Computed values

Within PBEsol on HSE06 geometries, a gallium–magnesium defect pair (Ga_Al–Mg_Al) in aluminium nitride (AlN) (charge 0, spin 1/2, about Cs symmetry, nucleus: Mg with 4 N at 1.99 to 2.24 Å, part of the defect, 2.24 Å from the atom with the most spin) is found to have an e²qQ/h for ²⁵Mg of 17.5 MHz and an integrated spin magnetization in the atom's Voronoi volume of 0.018 electrons.
Interstitial carbon (C_i) in beta-gallium sesquioxide (C2/m) (q = +4) was studied in DFT-PBEsol (remark: rough, as a distortion around the defect is nearly unstable), where its on-site force constant of C along the softest direction equals 18.7 eV/Å², its on-site force constant of C along the intermediate principal axis equals 56.5 eV/Å² and its C self-force constant along the stiffest principal axis equals 78.6 eV/Å².
A surface Hf atom (bonded to 5 O, and to O of the adsorbate; 1.1 Å below the adsorbate-free surface's top heavy atom) beside intact adsorbed CF3COOH on bare m-HfO2(-111) surface (at a coverage of 0.76/nm²) was studied in r2SCAN+rVV10 (remark: at best metastable, as a reacted form is lower; a bond of the surface opens), where its smallest bonded Hf–O distance equals 2.03 Å, its maximum bond distance r_max(Hf–O) equals 2.24 Å and its Hf(surface)-O(adsorbate) bond distance equals 2.05 Å.
Within DFT-PBEsol, the band of the Ru-C stretch of CH bonded to two C and Ru (one mode per cell) at the reacting site before the step O-Ru(C5H5)* + H2O → O-Ru(OH)* + CpH (earlier: RuCp2 binds at O-H and loses Cp as CpH) on α-cristobalite SiO2(101) slab bearing 4.9 single silanols (≡Si-OH) per square nanometer of surface (simulation cell of 1.6 nm²) (remark: not checked against measurements; less sure, as it couples to atoms that were held) is found to have an IIR per cell (E ⊥ surface) of 0.5 km/mol.
An F atom (bonded to Si) of intact adsorbed SiF2 on TiSi2(001) (Strukturbericht C54, clean surface) (at a coverage of 0.64/nm²) was studied in PBEsol ΔSCF on r2SCAN+rVV10 geometries (remark: its lab check passed, but had no case like this; the thin slab distorts; the surface is metastable, as it has a lower form; a bond of the surface opens), where its BE(F 1s) relative to the Fermi edge with single-line experimental calibration equals 685.95 eV.
P out-diffusion at Al-terminated RuAl(100) (1.4 P/nm², subsurface (2.15–4.3 Å) → surface, most stable sites) was studied in r2SCAN+rVV10 on rescaled rev-vdW-DF2 geometries (remark: not checked against measurements; metastable, as a structure with a displaced host atom lies over 1 eV lower; the saddle leads to a state with a displaced host atom; not the effective barrier, as the route passes a lower minimum that would trap the atom), where its saddle-point energy relative to the initial site, ZPE not included equals 0.14 eV.
Within DLPNO-CCSD(T)/CBS//B3LYP-D4 plus ωB97M-V/SMD solvation with no outer waters, the formation of [Ge(C4H4O5)(OH)3]⁻ and 2 H2O from [Ge(OH)5]⁻ and C4H6O5 in water (ligand, in any protonation state: L-malate) (remark: not checked against measurements, and ωB97M-V/SMD's mean absolute error on binding constants is 9.3 log units) is found to have a log_10 K (25 °C) of 12.4.
Within RPBE//r2SCAN+rVV10, the ligand transfer F* + Sn(acac)2 → acac* + SnF(acac), which hands acac to a top Sc atom (originally bonded to 5 F) on fivefold site of ScF3(100) (cell area 1.62 nm²) (remark: r2SCAN+rVV10 missed its lab check on barriers; a higher saddle may lie on the way; a lower path may exist; the saddle covers only a later part of the step; the saddle covers only part of the step) is found to have a barrier for the reverse step, starting from the adsorbed products of 0.19 eV.
Within harmonic transition-state theory on r2SCAN+rVV10//rev-vdW-DF2, MoO2Cl2(ads) → MoO2Cl(ads) + Cl(ads) on Mo(321) at a Si precoverage of 5.4 nm⁻² (A = 1.11 nm²) (remark: the same calculation in rev-vdW-DF2 missed its lab check on clean surfaces' barriers; the barrier may be too high, as the path starts above the reactants' lowest state; may be too fast, as any rise to the separated fragments isn't counted) is found to have a log10 of the probability of reaction per surface impingement from the gas at 300 °C of 0.0.
Within rev-vdW-DF2, the reaction HI* → H* + I* on Ru(0001) precovered with 1.3 dmpd per nm² (1.59 nm² cell, dmpd: 2,4-dimethylpentadienyl) (remark: not checked against measurements; an adsorbed state may be short-lived) is found to have a reaction energy with each species adsorbed separately of -2.26 eV.
the product complex of the gas-phase ligand exchange RuF5 + SiH3N(CH3)2 → Ru(N(CH3)2)F4 + SiH3F (on the quartet potential energy surface) was studied in ωB97X-D3(BJ), where its Ru–F separation for the bond that undergoes scission in the reaction equals 2.15 Å, its bond order (Mayer) of the Ru–F bond broken on going from reactants to products equals 0.24, its Si–N separation for the bond that undergoes scission in the reaction equals 4.75 Å, its bond order (Mayer) of the Si–N bond broken on going from reactants to products equals 0.00, its distance between the Ru and N atoms that become bonded in the reaction equals 2.00 Å and its Mayer bond order (MBO) of the Ru–N bond created during the reaction equals 0.71.
the reaction HN(CH3)2* → N(CH3)2* + H* on Al-terminated γ-TiAl(110) precovered with 8.8 C per nm² (A = 1.37 nm²) was studied in RPBE//rev-vdW-DF2 (remark: the surface itself rearranges; the layer rearranges into a lower form than its reference; an adsorbed state may be short-lived; the layer has a lower arrangement that the search missed; counts from the reactant's rearranged layer; may include a further rebuilding of the surface; the layer is metastable), where its reverse activation barrier from the separately adsorbed products equals 1.24 eV.
Within HSE06-D3(BJ)//r2SCAN+rVV10, the ligand transfer F* + TiCl4 → Cl* + TiFCl3, which hands Cl to a top Ca atom (originally bonded to 7 F) on CaF2 (111) (cell area 1.52 nm²) (remark: r2SCAN+rVV10 missed its lab check on barriers; a higher saddle may lie on the way; a more strongly bound state lies off this path) is found to have an effective activation energy Ea,eff (largest uphill climb from any state to a later one, desorption included) of 1.23 eV.
Rh(acac)(cod) adsorbed on Rh(111) precovered with 5.1 O per nm² (1.57 nm² cell, acac: acetylacetonate, cod: 1,5-cyclooctadiene) was studied in rev-vdW-DF2, where its net Bader charge of the adsorbate equals -0.08 e, its ΔΦ_ads equals -1.50 eV and its largest harmonic frequency of the adsorbed species equals 3047 cm-1.
A C atom (in C13H17HfO; bonded to 3 H and C; one of 2 alike) of reacted Hf(MeCp)2Me(OMe) (split into C13H17HfO (on O) and CH3 (on Cu)) on bare Cu2O (111) substrate (at a coverage of 0.81/nm²) was studied in r2SCAN+rVV10 (remark: another termination may be more stable; the surface is metastable, as it has a lower form; includes a rearrangement of the slab; other products may be lower), where its bond length d(C-H) equals 1.09 Å, its C–C bond length equals 1.49 Å and its vertical position with respect to the top non-H surface atom prior to adsorption equals 2.6 Å.
Within DFT (r2SCAN), a Ga atom (bonded to 4 O; 3.28 Å from the defect) at an O vacancy (charge 0; the missing O was bonded to 1 In, 1 Ga and 1 Zn; nearest metals Ga at 1.5 Å, In at 1.8 Å, Zn at 2.5 Å, Ga at 3.3 Å and Ga at 3.5 Å) in non-crystalline In–Ga–Zn oxide with [In]:[Ga]:[Zn] = 1:4:1 (remark: such values missed their lab check; a learned potential made the glass) is found to have a ⁷¹Ga C_Q of -19.6 MHz and a quadrupolar asymmetry parameter ηQ of 0.73.
gaseous TeCl(NHtBu) (name: (tert-butylamido)chlorotellurium) was studied in ωB97M-V//ωB97X-D3(BJ) (remark: not checked against measurements; spin-contaminated), where its anion vertical electron detachment energy (VEDE) equals 3.00 eV.
Within harmonic transition-state theory on rev-vdW-DF2, Si3H8* → SiH3SiHSiH3* + H* on Cl-precovered, Si-terminated tetragonal WSi2(112) (8.0 Cl/nm²) (A = 1.24 nm²) (remark: this method missed its lab check on clean surfaces' barriers; the layer has a lower arrangement that the search missed; the surface itself rearranges; counts from the reactant's rearranged layer; the top may be too high, as its layer is in a higher form than the reactant's; may include a further rebuilding of the surface) is found to have a log10(reaction probability per collision from the gas) at 300 °C, site blocking by the layer ignored of -15.0.
A magnesium–nitrogen defect pair (Mg_Al–N_O) in corundum (aluminum(III) oxide) (charge -1, spin 1/2, about C1 symmetry, nucleus: Mg with 5 O at 1.93 to 2.12 Å and 1 N at 2.18 Å, part of the defect, 2.18 Å from the atom with the most spin) was studied in DD-PBE0 on HSE06 geometries (remark: the isotropic part lacks core polarization), where its ²⁵Mg isotropic hyperfine coupling constant equals -3.62 MHz and its ²⁵Mg axial hyperfine parameter b (A∥ = a + 2b) equals -1.29 MHz.
Within r2SCAN+rVV10, one H atom on free-standing graphene with a divacancy rebuilt as three pentagons and three heptagons (remark: bonds of the sheet break open) is found to have a ZPVE correction to the penetration barrier from the adsorption site of -0.06 eV.
Within optB88-vdW//rev-vdW-DF2, the reaction CpH* → (Cp)* + H* on Al/Cu-terminated θ-CuAl2(101) (remark: not checked against measurements) is found to have a reaction energy with each species adsorbed separately of -0.37 eV.
Al(acac) adsorbed on Al-terminated NiAl(100) (acac: acetylacetonate) was studied in rev-vdW-DF2 (remark: this method missed its lab check), where its ΔEf [Al(s), CH4(g), H2O(g), H2(g) reference] equals 1.87 eV.
O in a subsurface interstitial site below the Si-terminated (10-11) face of MoSi2 in its hexagonal form (most stable subsurface site at depths of 2.15 to 4.3 Å, 1.4 O per nm²) was studied in rev-vdW-DF2, where its O height above the topmost atoms of the clean surface equals -3.42 Å, its shortest O–Si distance equals 1.68 Å, its shortest O–Mo distance equals 2.03 Å and its Bader effective charge of O equals -1.64 e.
Within PBEsol on rescaled r2SCAN geometries, (100) cleavage of germanium(IV) oxide (GeO2) (P42/mnm) (rutile form, two oxygen-terminated surfaces, layer spacing at the cut 0.50 Å before cleavage) (remark: not checked against measurements) is found to have a relaxed W_sep (1×1 cell, total for the two surfaces) of 2.08 J/m², an ideal work of separation W_sep to create two unrelaxed surfaces of 3.23 J/m² and a critical stress σc for rigid cleavage, estimated at the r²SCAN peak-stress opening of 27.8 GPa.